First-principles data

At the DFT (PBEsol) level, ordered Ta0.75Nb0.25FeCoGa in P-43m shows a lattice constant a of 5.860 angstrom, a calculated density of 11.34 g/cc, a ⟨d_NN⟩ of 2.535 angstrom, a shortest Ta nearest-neighbour distance of 2.536 angstrom and a longest Ta bond length in the first coordination shell of 2.538 angstrom.